Calculated properties

When Ag3Y2LaMg3 (Amm2) is calculated with LAK (remark: doubtful: it includes the strain energy of another functional's geometry), the ΔH_mix relative to MgLaAg (P-62m) and MgYAg (P-62m) is 8.803 meV per atom.